Relaxed structures from a DFT study of La on Al's site in YAl3N4 (Cm)

They can include metastable forms and reference structures, such as a clean host or a free molecule. Learned potentials proposed many of the starting structures, and made any amorphous part.

A periodic cell (Al26LaN36Y9, charge +2), relaxed in HSE06 with forces of up to 0.18 eV/Å left:
72
Lattice="0 -9.8123 0 9.1326 0 5.0285 -8.6343 -4.9061 5.0669" pbc="T T T"
Y 0.068 -9.8 0.11
N 0.142 -4.916 1.274
N 0.135 -8.175 1.488
N 0.155 -1.629 1.484
Al 1.835 -4.923 2.048
Al 1.922 -8.061 2.098
Al 1.951 -1.744 2.075
Al -1.536 -8.079 2.313
Al -1.526 -1.735 2.299
Al -1.309 -4.907 2.437
N -1.903 -9.824 3.059
N 4.828 -1.614 3.255
N 4.717 -8.166 3.402
N -1.236 -6.559 3.432
N -1.196 -3.244 3.413
N 4.699 -4.894 3.458
N -4.835 -9.817 3.937
N 1.544 -7.909 3.938
N 1.241 -4.917 3.887
N 1.668 -1.948 3.927
N -4.571 -6.507 3.999
N -4.556 -3.303 3.999
La 0.351 -9.861 4.135
Al 6.325 -8.162 4.417
Al 0.424 -6.502 4.429
Al 0.466 -3.313 4.415
Al 6.429 -1.629 4.42
Al -5.5 -8.063 4.54
Al -5.512 -4.901 4.479
Al 6.326 -4.896 4.481
Al -5.497 -11.569 4.575
Y -2.916 -9.811 5.04
Y 3.127 -4.899 5.008
Y 3.365 -8.151 5.145
Y -8.59 -8.143 5.066
Y -2.652 -6.512 5.095
Y -2.622 -3.299 5.06
Y 3.532 -1.694 5.093
N 5.941 -1.757 6.321
N -2.621 -11.444 6.358
N 3.52 -9.862 6.375
N -2.608 -8.182 6.385
N 5.934 -8.058 6.359
N 3.343 -6.46 6.422
N 3.34 -3.309 6.421
N -5.781 -11.42 6.503
N -0.345 -9.811 6.528
N -5.782 -8.217 6.474
N 0.079 -6.538 6.522
N -5.845 -4.894 6.529
N -2.552 -4.9 6.477
N 6.055 -4.902 6.512
N 0.08 -3.26 6.506
Al 5.336 -9.813 7.128
Al 5.045 -6.466 7.127
Al 5.046 -3.352 7.136
Al -0.95 -11.494 7.178
Al -0.92 -8.124 7.185
Al -0.813 -4.897 7.194
Al -4.109 -14.628 7.458
Al -4.054 -11.437 7.53
Al -4.082 -8.245 7.477
Al 1.863 -6.521 7.505
Al 1.856 -3.269 7.501
Al 2.631 -9.832 7.923
N 2.058 -8.14 8.513
N 1.979 -4.898 8.525
N 2.055 -11.5 8.55
N -1.439 -11.446 9.016
N -1.396 -8.165 9.025
N -1.352 -14.7 9.065
Y 0.495 -11.495 10.084

A periodic cell (Al26LaN36Y9, charge +2), relaxed in DD-RSH-CAM with forces of up to 0.11 eV/Å left:
72
Lattice="0 -9.8123 0 9.1326 0 5.0285 -8.6343 -4.9061 5.0669" pbc="T T T"
Y 0.068 -9.802 0.1
N 0.141 -4.92 1.274
N 0.137 -8.178 1.475
N 0.158 -1.631 1.472
Al 1.829 -4.929 2.049
Al 1.916 -8.065 2.099
Al 1.946 -1.744 2.072
Al -1.526 -8.081 2.312
Al -1.515 -1.739 2.294
Al -1.307 -4.912 2.436
N -1.896 -9.83 3.059
N 4.827 -1.616 3.261
N 4.72 -8.165 3.411
N -1.232 -6.563 3.43
N -1.188 -3.247 3.407
N 4.696 -4.892 3.459
N -4.826 -9.817 3.944
N 1.539 -7.913 3.936
N 1.241 -4.924 3.887
N 1.669 -1.951 3.921
N -4.577 -6.509 3.995
N -4.557 -3.302 3.999
La 0.347 -9.861 4.14
Al 6.325 -8.162 4.421
Al 0.42 -6.506 4.422
Al 0.469 -3.32 4.402
Al 6.435 -1.63 4.44
Al -5.498 -8.062 4.545
Al -5.508 -4.901 4.474
Al 6.323 -4.897 4.478
Al -5.497 -11.57 4.583
Y -2.909 -9.797 5.038
Y 3.127 -4.903 5.013
Y -8.587 -8.152 5.059
Y 3.361 -8.148 5.143
Y -2.661 -6.508 5.081
Y -2.618 -3.284 5.057
Y 3.53 -1.697 5.099
N 5.948 -1.758 6.328
N -2.63 -11.428 6.359
N 3.53 -9.862 6.377
N -2.629 -8.164 6.388
N 5.941 -8.062 6.366
N 3.342 -6.466 6.422
N 3.341 -3.307 6.418
N -5.783 -11.425 6.509
N -0.381 -9.804 6.531
N -5.788 -8.219 6.478
N 0.077 -6.538 6.53
N -5.835 -4.895 6.536
N -2.549 -4.888 6.453
N 6.052 -4.902 6.514
N 0.081 -3.252 6.516
Al 5.344 -9.813 7.128
Al 5.043 -6.47 7.125
Al 5.041 -3.356 7.137
Al -0.963 -11.493 7.183
Al -0.948 -8.112 7.187
Al -0.829 -4.892 7.184
Al -4.089 -14.611 7.442
Al -4.053 -11.44 7.534
Al -4.092 -8.254 7.471
Al 1.869 -6.526 7.51
Al 1.864 -3.263 7.506
Al 2.656 -9.836 7.931
N 2.071 -8.146 8.517
N 1.988 -4.896 8.524
N 2.066 -11.498 8.559
N -1.441 -11.447 9.019
N -1.402 -8.16 9.03
N -1.36 -14.706 9.063
Y 0.497 -11.495 10.08
